Simulation summary

We ran DFT (PBE) on the (010) facet of Ga5P4As (Cm, no. 8) (3.9 Å thin film) and found that its ionization energy is 5.52 eV.
When a free-standing 2D crystal of MgH4ZnO4 (P2/m, no. 10) (1L) is calculated with DFT-LDA, the ionization energy is 3.90 eV.
We ran optB88-vdW on a sheet of WMoSe3Te (Pmn21) (1 layer) (remark: doubtful) and found that its ionization energy is 5.45 eV.
We ran vdW-DF2 on a sheet of PbO (Pmn21) (4 layers) and found that its ionization energy is 4.59 eV.
We ran DFT (PBE) on the (110) facet of B1 barium monotelluride (12.5 Å thin film) and found that its ionization energy is 3.85 eV. Experimentally, BaTe (cubic, Fm-3m) has an ionisation energy of 4.8 eV (298 K, photoelectric threshold).
When the (010) facet of InGaAl2S6 (Cm, no. 8) (7.4 Å thin film) is calculated with DFT (PBEsol), the ionization energy is 5.42 eV.
We ran rev-vdW-DF2 on a sheet of SnTe (R-3m) (1 layer) and found that its ionization energy is 4.79 eV.
We ran DFT (PBE) on the Se(Te)^{×} defect (next to 2 Bi and 4 Sb) in a sheet of BiSbSe2Te (supercell size: 20 atoms) and found that its ionization energy is 5.31 eV.
We ran r2SCAN meta-GGA on the (11-20) surface of Si2GeSn (R3m) (6.1 Å film, hydrogen-capped) and found that its ionization energy is 4.90 eV.
We ran vdW-DF2 on a sheet of SnSb2Te4 (R-3m) (2 layers) and found that its ionization energy is 4.87 eV.
We ran DFT (PBEsol) on the (001) facet of B1 calcium monosulfide (11.3 Å thin film) and found that its ionization energy is 4.86 eV.
We ran DFT-LDA on a free-standing 2D crystal of diarsenic triselenide (P2_1/c, no. 14) (3L) and found that its ionization energy is 5.25 eV.